{"compound": "CrRu2MgZn", "space_group": "Pmmn", "system": "+1.5% biaxial strain in the (100) plane", "method": "r²SCAN", "DOS within ~0.4 eV of EF [states/eV per atom]": 0.694, "E(ε) − E(0) [meV per atom]": 3.961, "half-trace of the in-plane stress tensor (compression negative) [GPa]": 2.964}
{"compound": "Nb2C", "space_group": "Pnma", "method": "GGA-PBEsol", "DOS within ~0.4 eV of EF [states/eV per atom]": 0.475}
{"compound": "orthorhombic TiIrSi", "space_group": "Pnma", "system": "-1% axial strain in the [001] direction", "method": "GGA-PBEsol", "DOS within ~0.4 eV of EF [states/eV per atom]": 0.636, "E(ε) − E(0) [meV per atom]": 1.436, "σ (uniaxial, tension positive) [GPa]": -3.161}
{"compound": "tetragonal Ag₁₂AuIn₃", "space_group": "P4/mmm", "method": "SOGGA", "DOS within ~0.4 eV of EF [states/eV per atom]": 0.295}
{"compound": "Ru3CoCu6Al2", "space_group": "Cm", "system": "+3% uniaxial strain along [010]", "method": "GGA-PBEsol", "DOS within ~0.4 eV of EF [states/eV per atom]": 0.717, "spin polarization ratio near the Fermi energy [%]": -20.91, "largest local spin magnetic moment μ_spin [μ_B]": 1.585, "E(ε) − E(0) [meV per atom]": 2.794, "σ (uniaxial, tension positive) [GPa]": 2.695}
{"compound": "tetragonal ordered Pt₂CuIn₀.₅Ga₀.₅", "space_group": "P4/mmm", "method": "r²SCAN", "DOS within ~0.4 eV of EF [states/eV per atom]": 0.278}
{"compound": "Sn2Ta2SSe7", "space_group": "P3m1", "method": "LAK", "DOS within ~0.4 eV of EF [states/eV per atom]": 0.323}